Calculated properties

With r²SCAN+rVV10//rev-vdW-DF2, we obtain for CH2C(CH)CH2* + O* -> CH2C(C)CH2* + OH* on Ru (10-11) (remark: not checked against measurements) a ΔEr (each adsorbed species calculated separately) of -0.05 eV.

With optB88-vdW//r²SCAN+rVV10, we obtain for the reaction MoO2Cl2 → MoO2Cl* + Cl* at a full inhibitor layer of (dimethylamino)trimethylsilane (bound by SiMe3(NMe2) → SiC5H14N* + ½ H2; 2.0 per nm²), less one molecule per cell, on bare molybdenum(110) (1.54 nm² cell) (remark: not checked against measurements) a ΔEr for forming the adsorbed products from the non-interacting reactants of -4.96 eV.